Simulation summary

r2SCAN ΔSCF run on amorphous InGaO_x (In/Ga = 1/5), Ga atom (neighbours O at 1.90, 1.93, 1.94 and 1.99 Å; H at 1.67 Å; nearest metal Ga at 2.94 Å; 1.67 Å from the defect) at an O vacancy holding two H (charge 0; as two H on metals; the missing O was bonded to 3 Ga; nearest metals Ga at 2.0 Å, Ga at 2.1 Å, Ga at 2.5 Å, Ga at 3.4 Å and In at 3.5 Å) (remark: not checked against measurements; a learned potential made the glass) finished: XPS chemical shift ΔE_b of the Ga 2p level relative to its mean in the defect-free film = 0.26 eV
LAK ΔSCF on r2SCAN geometries run on amorphous GaZnO_x (Ga/Zn = 1/1), Ga atom (neighbours O at 1.81, 1.83 and 1.88 Å; H at 1.60 Å; nearest metal Zn at 2.89 Å; 1.53 Å from the defect) at an O vacancy holding two H (charge +2; as one H on metal and a hydroxyl; the missing O was bonded to 2 Ga and 1 Zn; nearest metals Ga at 1.5 Å, Zn at 2.4 Å, Ga at 2.5 Å, Zn at 3.1 Å and Zn at 3.3 Å) (remark: not checked against measurements; a learned potential made the glass; without the cell's charged background, about 0.2 eV higher per unit of positive charge) finished: XPS chemical shift ΔE_b of the Ga 2p level relative to its mean in the defect-free film = 0.30 eV
LAK ΔSCF on r2SCAN geometries run on amorphous mixed oxide of indium, gallium and zinc in the atomic proportions 1:2:1, Ga atom (neighbours O at 1.91, 1.95, 2.00 and 2.06 Å; H at 1.67 Å; nearest metal Zn at 2.90 Å; 1.67 Å from the defect) at an O vacancy holding two H (charge +2; as one H on metal and a hydroxyl; the missing O was bonded to 1 In, 1 Ga and 1 Zn; nearest metals Zn at 1.9 Å, Ga at 2.1 Å, In at 2.9 Å, Ga at 3.3 Å and Ga at 3.3 Å) (remark: not checked against measurements; a learned potential made the glass; without the cell's charged background, about 0.2 eV higher per unit of positive charge) finished: XPS chemical shift ΔE_b of the Ga 2p level relative to its mean in the defect-free film = 0.17 eV
LAK ΔSCF on r2SCAN geometries run on amorphous Ga2O3, Ga atom (neighbours O at 1.85, 1.85, 1.87 and 1.88 Å; nearest metal Ga at 2.85 Å; 2.23 Å from the defect) at an O vacancy (charge +2; the missing O was bonded to 3 Ga; nearest metals Ga at 2.2 Å, Ga at 2.5 Å, Ga at 2.5 Å, Ga at 3.0 Å and Ga at 3.6 Å) (remark: not checked against measurements; a learned potential made the glass; without the cell's charged background, about 0.2 eV higher per unit of positive charge) finished: XPS chemical shift ΔE_b of the Ga 2p level relative to its mean in the defect-free film = 0.65 eV
HSE06 ΔSCF on r2SCAN geometries run on amorphous GaZnO_x (Ga/Zn = 1/2), Ga atom (neighbours O at 1.80, 1.84 and 1.85 Å; H at 1.68 Å; nearest metal Zn at 2.93 Å; 1.68 Å from the defect) at an O vacancy holding one H (charge +1; as H on metal; the missing O was bonded to 1 Ga and 2 Zn; nearest metals Ga at 1.8 Å, Zn at 1.9 Å, Zn at 2.6 Å, Zn at 3.4 Å and Ga at 3.4 Å) (remark: not checked against measurements; a learned potential made the glass; without the cell's charged background, about 0.2 eV higher per unit of positive charge) finished: XPS chemical shift ΔE_b of the Ga 2p level relative to its mean in the defect-free film = 0.11 eV
r2SCAN ΔSCF run on amorphous GaZnO_x (Ga/Zn = 2/1), Ga atom (neighbours O at 1.80, 1.81 and 1.86 Å; H at 1.61 Å; nearest metal Ga at 3.04 Å; 1.61 Å from the defect) at an O vacancy holding one H (charge +1; as H on metal; the missing O was bonded to 3 Ga; nearest metals Ga at 1.7 Å, Ga at 2.1 Å, Ga at 3.0 Å, Ga at 3.0 Å and Zn at 3.1 Å) (remark: not checked against measurements; a learned potential made the glass; without the cell's charged background, about 0.2 eV higher per unit of positive charge) finished: XPS chemical shift ΔE_b of the Ga 2p level relative to its mean in the defect-free film = 0.19 eV
r2SCAN ΔSCF run on amorphous In-Ga oxide (In:Ga = 1:2), Ga atom (with a share of the trapped electrons; neighbours O at 1.88, 1.96 and 2.00 Å; nearest metal In at 2.77 Å; 1.57 Å from the defect) at an O vacancy holding one H (charge -1; as H on metal; the missing O was bonded to 3 Ga; nearest metals Ga at 1.6 Å, In at 2.2 Å, Ga at 2.3 Å, Ga at 2.9 Å and Ga at 3.4 Å) (remark: not checked against measurements; a learned potential made the glass; metals trap two of the electrons, and in HSE06 such forms are almost never as stable as charge +1; without the cell's charged background, about 0.2 eV higher per unit of positive charge) finished: XPS chemical shift ΔE_b of the Ga 2p level relative to its mean in the defect-free film = -0.66 eV